First-principles data

Q: What does HSE06 ΔSCF on r2SCAN+rVV10 geometries give for a Cl atom (in Cl3Si; bonded to Si, and to Si of the surface) of reacted SiCl4 (split into Cl3Si (on N and Si) and Cl (on Si)) on clean (0001) surface of β-Si3N4 (adsorbed at an areal density of 0.67/nm²) (remark: not checked against measurements; the surface is metastable, as it has a lower form; other products may be lower)?
A: The core-level Cl 2p3/2 binding-energy shift (relative to Cl bonded to Si in gaseous SiCl4) is -0.07 eV.

Q: What does transition-state theory on HSE06-D3(BJ)//r2SCAN+rVV10 give for the reaction Si-H* + SiH3Me → Si-SiH2Me* + H2 (SiH3Me = methylsilane) on Si(110) slab with one H adsorbed on each Si atom of the top layer (at a gas pressure of 10 Pa, in a 1.25 nm² simulation cell) (remark: r2SCAN+rVV10 missed its lab check on sticking probabilities; a lower path may exist)?
A: The log10 of the net rate per site in s⁻¹, ignoring competing reactions (150 °C) is -24.4, the log10 of the net rate per site in s⁻¹, ignoring competing reactions (250 °C) is -19.4, the log10 of the net rate per site in s⁻¹, ignoring competing reactions (350 °C) is -16.0 and the log10 of the net rate per site in s⁻¹, ignoring competing reactions (450 °C) is -13.5.

Q: What does HSE06 give for the H_i-C_As complex in cubic aluminum arsenide (most stable geometry for each charge state) (remark: not checked against measurements)?
A: The transition level above valence band (0/-2) is 1.65 eV, the pressure coefficient of the transition level's height above the valence band (0/-2) is -37 meV/GPa and the pressure coefficient of the transition level's depth below the conduction band (0/-2) is 16 meV/GPa.

Q: What does ωB97M-V//ωB97X-D3(BJ) give for the reaction AlCl2(g) + e⁻ → AlCl(g) + Cl⁻(g) (remark: not checked against measurements)?
A: The thermochemical threshold energy at 0 K is -0.74 eV.

Task: estimate the PBE0-D3(BJ) on r2SCAN+rVV10 geometries result for the reaction Si-N + H2S → Si-SH + H-N of one molecule with one Si-N bond in hydrogenated amorphous silicon nitride (SiN:H) with 20% H (modelled as Si44N62H26) (at one 1.79 Å bond picked for a low transition state, for a low product and as typical, with the attacked Si bonded to 1 H and 3 N, and the leaving N to 1 H and 2 Si at angles of 109° and 136° to the bond) (remark: the glass is a bond-switching model).
Answer: theoretical gap of the cell at Γ (before the molecule comes) 6.19 eV, theoretical gap of the cell at Γ (with the molecule beside it, before it reacts) 6.03 eV, theoretical gap of the cell at Γ (at the transition state) 5.95 eV and theoretical gap of the cell at Γ (in the product) 6.00 eV

Task: estimate the transition-state theory on RPBE//r2SCAN+rVV10 result for the etch step *RuO + *F → RuOF(g) (the Ru is an adatom, and takes F from the terrace) on Ru(0001) with a terrace F density of 4.0 per nm² (1.01 nm² slab cell) (remark: not checked against measurements; a higher saddle may lie on the way; a structure isn't fully relaxed; its electronic state is in doubt; the products lie above the transition state).
Answer: log10 of the rate constant of crossing the barrier in s⁻¹ (25 °C) 3.0, log10 of the rate constant of crossing the barrier in s⁻¹ (250 °C) 7.3 and log10 of the rate constant of crossing the barrier in s⁻¹ (600 °C) 9.7

Q: What does transition-state theory on HSE06-D3(BJ)//r2SCAN+rVV10 give for isopropoxodimethylaluminium adsorbed on a full inhibitor layer of acetylacetone (enol) (bound by Hacac + OH* → C5H7O2* + H2O; 3.6 per nm²) on amorphous Al2O3 surface bearing 7.2 OH groups per nm² (at a gas pressure of 10 Pa, in a 1.11 nm² simulation cell) (remark: not checked against measurements; one patch of a glass that a learned potential made; the slab has a lower form; with estimated vibrations)?
A: The log10 of the equilibrium fractional coverage by the intact molecule, ignoring reactions (250 °C) is -2.4.

Task: estimate the transition-state theory on r2SCAN+rVV10 result for tricarbonyl(trimethylenemethane)ruthenium adsorbed on a full inhibitor layer of CF3COOH (bound by CF3COOH + OH* → C2O2F3* + H2O; 3.4 per nm²), less one molecule per cell, on amorphous SiO2 surface bearing 4.1 OH groups per nm² (in-plane cell area 1.45 nm²) (remark: not checked against measurements; one patch of a glass that a learned potential made; the slab has a lower form; with estimated vibrations).
Answer: Arrhenius activation energy of molecular desorption (250 °C) 0.54 eV, log10 of the prefactor of molecular desorption in s⁻¹ (250 °C) 17.6, log10 of the rate constant of molecular desorption in s⁻¹ (150 °C) 11.1 and log10 of the rate constant of molecular desorption in s⁻¹ (250 °C) 12.4

Task: estimate the B3LYP-D4/C-PCM result for the intermediate that forms as HF cleaves the Ge–Te bond of an aqueous GeH2(OH)-TeGeH3 cluster representing GeTe (3 further explicit waters, etchant at 1 mol/L, associative path; at this point: adduct).
Answer: Ge-Te distance (bond to the leaving group) 2.830 Å, Ge-F distance (new bond) 1.967 Å and angle between the new bond and the bond to the leaving group 176 degrees

Task: estimate the GGA-PBEsol result for w-AlN:Lu with Lu at 25% of cation sites (fully relaxed Al36Lu12N48 supercell, one special quasi-random structure).
Answer: longitudinal sound speed along c at open circuit 7.11 km/s

Task: estimate the ωB97M-V//ωB97X-D3(BJ) result for gaseous Rh(OAc)3 (name: tris(acetato)rhodium).
Answer: Rh 4d share of the orbital emptied by vertical ionization 79 %, O 2p share of the orbital emptied by vertical ionization 19 % and root-mean-square radius of the orbital emptied by vertical ionization 1.3 Å

Task: estimate the transition-state theory on HSE06-D3(BJ)//r2SCAN+rVV10 result for the reaction Si2H6(g) → SiH3* + SiH3* (dissociative adsorption) at the two atoms of one dimer (bare Si and bare Si) on otherwise H-covered Si0.5Ge0.5(001)-2×1, strained to the lattice of Si (−2.0%) (2.36 nm² cell) (remark: r2SCAN+rVV10 missed its lab check on barriers; a lower path may exist; one random arrangement of the alloy).
Answer: log10 of the rate constant of crossing the barrier in s⁻¹ (from the adsorbed state, 800 °C) 9.3 and log10 of the rate constant of crossing the barrier in s⁻¹ (from the adsorbed state, 1000 °C) 9.7

Task: estimate the HSE06 result for Al2Pd5Y (I4/mmm, No. 139) (cell and coordinates from the r²SCAN meta-GGA).
Answer: mean Fermi velocity 8.26 ×10⁵ m/s

Task: estimate the ωB97X-D3(BJ) result for the first-order saddle point on the gas-phase potential energy surface for Al(CH3)3 + Si(OCH3)(OSiH3)3 → Al(CH3O)(CH3)2 + Si(CH3)(OSiH3)3 (singlet path; second reactant: a molecular model of a methoxy group; surface modeled: silica).
Answer: magnitude of the imaginary frequency 63 cm-1, Al-Si distance (additional bond between the two reactants) 2.82 Å, Al-Si Mayer bond order (additional bond between the two reactants) 0.12 and total Hirshfeld charge on the first reactant's atoms 0.15 e

Task: estimate the r2SCAN+rVV10//rev-vdW-DF2 result for the reaction Rh(acac)3(g) + 57/2 O3(g) → Rh(s) + 9 CO2(g) + 6 CO(g) + 57/2 O2(g) + 21/2 H2O(g) (acac: acetylacetonate) (remark: this method missed its lab check, putting depositions too far uphill).
Answer: electronic reaction energy -101.53 eV, reaction free energy with each gas at 1 bar (200 °C) -119.09 eV, reaction free energy with each gas at 1 bar (300 °C) -122.72 eV and reaction free energy with each gas at 1 bar (400 °C) -126.28 eV

Task: estimate the r2SCAN+rVV10 result for Pt adatom on a free-standing 1T-HfS2 monolayer containing a single top-layer S vacancy (as adsorbed, incident from above, supercell with 47 atoms in the sheet).
Answer: highest filled level relative to the vacuum (on the atom's side) -6.67 eV and lowest empty level relative to the vacuum (on the atom's side) -4.92 eV